r2SCAN predicts that monoclinic F8 Pd2 Sc1 [C2/m] has an average Bader volume of Pd of 13.8 Å³, an average Bader volume of Sc of 8.2 Å³ and an average Bader volume of F of 14.0 Å³.
r²SCAN + SOC gives triclinic O5 P1 Pb1 Sb1 [P-1] a valence-band spin splitting Δv of 0.00 meV, a valence-band spin-splitting strength αv of 0.00 eV Å, a spin splitting of the conduction band of 0.00 meV and a spin-splitting strength α in the conduction band of 0.00 eV Å.
r²SCAN+rVV10 gives orthorhombic As1 Ba2 In1 S5 [Cmc21] an average Bader volume of Ba of 25.7 Å³, an average Bader volume of As of 17.3 Å³, an average Bader volume of In of 17.9 Å³ and an average Bader volume of S of 29.0 Å³.
r²SCAN+U gives Li6Ni2O7 [P-1] a density-of-states mass of conduction electrons of 4.8 m_e, a NC (300 K) of 2.6e+20 per cm³, an energy of the next conduction band above the lowest one of 0.51 eV, a mh of 3.0 m_e, a density-of-states mass md* for holes of 5.7 m_e and a 300 K effective density of valence-band states NV of 3.4e+20 per cm³.